First-principles data

According to DFT (r2SCAN), interstitial Fe in AlSb (F-43m) (charge +1, 3 unpaired electrons) has an interatomic distance r between Fe and its 4th–6th closest Sb atoms of 3.15 Å and a Fe–Sb stretching force constant for the 4th to 6th nearest Sb atoms of 0.4 eV/Å². At the hybrid DFT (HSE06) level, interstitial Cu in zinc-blende CdTe (F-43m) shows a nearest-neighbour Cu–Te distance, charge state +1 of 2.64 Å. At the DFT (r2SCAN) level, the recoil ejection of MgF2 from the surface of (100) surface of MgO, initially bare, where 0.7 O per nm² are each replaced by 2 F (outward normal recoil on the MgF2 moiety as a whole, bridging ligands shared with neighbours included, surface coordination 4 Mg-O/5 F-Mg, Mg 1.41 Å down from the highest atom, 1.41 nm² surface cell, 0 K) shows a mean Mg–O anchoring bond length, pre-kick of 2.17 Å, a mean F–Mg anchoring bond length, pre-kick of 2.10 Å, a ⟨d(Mg-F)⟩ within the group before the kick of 2.20 Å, a sum of Bader charges over the group's atoms prior to recoil of -0.11 e, an initial Bader charge of the Mg recoil atom of 1.70 e and a pre-recoil average Bader net charge of the magnesium atoms bonded to it of 1.68 e. At the HISS level, O-site Se in monoclinic ZrO2 (P2_1/c, No. 14) (3-fold Zr-coordinated O site, mean distance 2.09 Å, total magnetic moment 1 μB for q = +3 and 0 μB for q = +2) (remark: it has rearranged away from the named sites; one charge is never the lowest (negative U); such values missed their lab check) shows a vertical photoluminescence energy for electron capture at charge +3 of 3.19 eV and a vertical optical ionization energy, electron to the conduction band, initial charge state +2 of 5.38 eV. At the DFT (r2SCAN) level, β-Ga2O3:V (C2/m, [V] = 6.3×10²⁰ cm⁻³, on 1.67% of Ga sites) (neutral dopants periodically arranged on sites with 6-fold oxygen coordination, undoped lattice constants from r2SCAN, SOC omitted) (remark: not checked against measurements) shows a calculated centroid of the second-lowest majority-spin impurity band in the band gap, measured from the valence band maximum of 2.28 eV, a calculated bottom of the second-lowest majority-spin impurity band in the gap above the valence band edge of 2.28 eV, a calculated upper edge of the second-lowest majority-spin in-gap impurity band relative to the VBM of 2.28 eV, a fractional occupancy of the second-lowest impurity band in the band gap, majority spin of 100 %, a V site projection of the second-lowest spin-majority in-gap defect band of 85 % and a weight of the second-lowest majority-spin in-gap impurity band on the atoms neighboring V of 9 %. According to LC-ωPBE-D3(BJ)/SMD//B3LYP-D4, HF attack on the Hf-O bond of the cluster Hf(OH)3-OY(OH)2(H2O) representing doped or mixed HfO2, aqueous phase (with 3 extra explicit water molecules and 1 M etchant, route where the new group first attaches to the metal) (remark: this method missed its lab check; a structure keeps a stray imaginary mode; the metal has fewer neighbors than in many solids, so may react far more easily than its film; the metal may hold too few waters; ωB97M-V's barriers on metals are below measured ones; forms with a further bridge, which can be much lower, were left out) has a free energy of activation ΔG_act (25 °C, max. rise from reactants or any prior minimum) of 53.2 kJ/mol and a log10 of the pseudo-first-order Eyring rate constant per bond in s⁻¹ at 25 °C and 1 mol/L etchant of 3.5. At the r²SCAN+rVV10 level, the reaction HfCl4 → HfCl3* + Cl* (dissociative adsorption) on bare amorphous HfO2 (1.19 nm² cell) (remark: this method missed its lab check on barriers; a higher saddle may lie on the way; a lower path may exist; one patch of a glass that a learned potential made) shows an activation energy from the adsorbed state of 1.14 eV. According to optB86b-vdW, an antiparallel bilayer of SnS2 sliding from AbC AcB to AbC BaC stacking (under a vertical pressure of 4 GPa, sites lettered from the bottom, anions in capitals) (remark: not checked against measurements; this method probably binds layers somewhat too strongly) has an energy barrier for interlayer sliding of 57.24 meV per unit cell and a lateral sliding barrier divided by the in-plane cell area of 4.909 meV/Å^2. At the DD-PBE0 on HSE06 geometries level, the Li-Na pair (Li_Zn–Na_Zn) in zincite (ZnO) (charge -1, spin 1/2, about C1 symmetry, nucleus: Zn with 4 O at 1.95 to 1.99 Å, 1.99 Å from the atom with the most spin) shows a ⁶⁷Zn quadrupolar coupling constant C_Q of 14.5 MHz and a Voronoi spin population of the atom of 0.006 electrons. According to r²SCAN with half a core hole, an O atom (neighbours Zn at 1.88 Å (which has 4 O), Zn at 1.93 Å (4 O), In at 2.07 Å (5 O); 3.32 Å from the defect) at an O vacancy (charge 0; the missing O was bonded to 3 In; nearest metals In at 1.8 Å, In at 1.9 Å, In at 2.3 Å, Zn at 3.1 Å and Zn at 3.2 Å) in amorphous In-Zn-O with In:Zn = 1:5 (broadening of 1 eV, energy axis shifted so the ZnO peak matches experiment) (remark: such values missed their lab check; a learned potential made the glass) has an O K-edge XAS peak position (5th of 5 peaks) of 546.5 eV. According to r²SCAN+rVV10, the ligand transfer F* + SiCl4 → Cl* + SiFCl3, which hands Cl to a top In atom (originally bonded to 6 F; already with 1 Cl in place of as many F) on InF3(01-12) surface (surface area of 1.17 nm² per cell) (remark: not checked against measurements; other bonds change too; the product has a lower form) has a ΔE_rxn (separated reactants → separated products) of 0.01 eV and an E_des of the gaseous product of 0.95 eV. At the r²SCAN on HSE06 geometries level, the Cd-Fe pair (Cd_Ga–Fe_Ga) in wurtzite GaN (charge -1, spin 5/2, about Cs symmetry, nucleus: Ga with 4 N at 1.94 to 1.95 Å, 3.17 Å from the atom with the most spin, mean of 2 alike, the lower in isotropic coupling's size of 2 such) shows a ⁶⁹Ga quadrupole coupling constant of 2.50 MHz and a Voronoi spin population of the atom of 0.009 electrons. According to HSE06 on r²SCAN geometries, an extra Ni atom in amorphous ZrO2 (charge +2, Fermi level at mid-gap, mean over cells' lowest sites) (remark: not checked against measurements; a learned potential made the glass) has an E_sol vs. isolated Ni atom of -4.61 eV. At the ωB97M-V//ωB97X-D3(BJ) level, the gas-phase ligand exchange RhCl3 + SiH2I2 → RhCl2I + SiH2ClI (remark: not checked against measurements; a ground state's spin is unsure) shows a H(products) − H(reactants) at 298 K of -64.7 kJ/mol, a Gibbs free energy of reaction at 100 °C and 1 bar of -71.4 kJ/mol, a Gibbs free energy of reaction at 200 °C and 1 bar of -73.2 kJ/mol, a Gibbs free energy of reaction at 300 °C and 1 bar of -75.1 kJ/mol and a Gibbs free energy of reaction at 400 °C and 1 bar of -77.0 kJ/mol. At the transition-state theory on r²SCAN+rVV10 level, the reaction Si-H + HBr → Si-Br + H2 of one molecule with one Si-H bond in hydrogenated amorphous silicon carbonitride (SiCN:H) with 21% H (modelled as Si46N32C26H28) (at one 1.49 Å bond picked for a low product, with the attacked Si bonded to 1 H, 2 N and 1 C, and the leaving H to 1 Si) (remark: not checked against measurements; the glass is a bond-switching model; this glass's gap and easiest reactions may be those of defects; no tunnelling or back reaction) shows a base-10 logarithm of the unimolecular rate constant in s⁻¹ for reaction of the pre-reactive complex at 400 °C of 3.8, a log10 per-bond rate (s⁻¹, equilibrated with 1 bar of gas, 400 °C) of -3.0, a base-10 logarithm of the unimolecular rate constant in s⁻¹ for reaction of the pre-reactive complex at 900 °C of 7.5 and a log10 per-bond rate (s⁻¹, equilibrated with 1 bar of gas, 900 °C) of 0.6. At the HSE06 on r²SCAN geometries level, GaAs (F-43m) with Hg replacing 3.12% of the Ga atoms (6.9×10²⁰ cm⁻³) (periodic charge-neutral doping, pristine r2SCAN lattice constants, SOC not included) (remark: this method missed its lab check) shows an optical band gap widening of the undoped host with the same number of holes in the rigid-band model of 0.437 eV, a rigid-band optical mass of the undoped host at the same hole density of 0.403 m0 and an unscreened plasma energy E_p for an equal density of holes in the frozen band structure of the undoped crystal of 1.53 eV.